Calculated properties

Task: estimate the HSE06 result for the (101) surface of Fe2CoB2 (P4/mbm) (3.8 Å film) (remark: doubtful: it includes the strain energy of another functional's geometry).
Answer: surface energy 2.82 J/m²

Task: estimate the LDA result for a silicon dopant on a gallium site (site 5 of 5) in ScGa$_{5}$Al$_{2}$N$_{8}$ (Cm) (1 in every 10 substituted) (remark: doubtful: it includes the strain energy of another functional's geometry).
Answer: substitution energy 0.43 eV

Q: What does LAK give for Mg2Pd6B (Fm-3m) (remark: doubtful: it includes the strain energy of another functional's geometry)?
A: The formation energy is -0.49 eV per atom.

Task: estimate the rMS-RPBEl result for a (001)-oriented surface of B19′ NiTi (film thickness 18.6 Å).
Answer: work function 3.79 eV

Task: estimate the HSE03 result for a (101)-oriented film of Mn$_{3}$N$_{2}$ (ca. 11 Å thick, outermost manganese exchanged for iron).
Answer: computed band gap 0.00 eV

Q: What does r2SCAN give for a neutral Zr vacancy (site 1 of 3) in HfZr3O8 (Cm) (36-atom cell)?
A: The mean outward shift of the defect site's first shell of neighbours is 0.197 Å and the largest shift of a host atom is 0.457 Å.

Q: What does TM give for a selenium dopant on a bromine site in TiOBr (Pmmn) (1 in every 8 substituted)?
A: The density of states within about 0.4 eV of the Fermi level is 0.632 states/eV per atom.

Q: What does PET-OMat-S (machine-learned potential) give for Zn substituting for Co in Mn6IrCo (P-6m2) (1 in 6)?
A: The substitution energy is 0.53 eV.

Q: What does r2SCAN+rVV10 give for a (110)-oriented surface of Co$_{3}$Pt$_{4}$Cu (P4/mmm) (film thickness 9.5 Å) (remark: doubtful: it includes the strain energy of another functional's geometry)?
A: The surface energy is 2.49 J/m².

Q: What does HSEsol give for a (110) film of Hf4C3N (about 11 Å thick ({100} on the underlying cubic axes), with O for the outermost C)?
A: The computed band gap is 0.00 eV.

Q: What does HSE06 give for a (100)-oriented surface of CaZnAl (Imm2) (film thickness 6.8 Å)?
A: The computed band gap is 0.00 eV.

Task: estimate the HSE06 result for a (001)-oriented surface of SiSn (Pnnm) (H-terminated 10.6 Å slab).
Answer: ionization potential 4.98 eV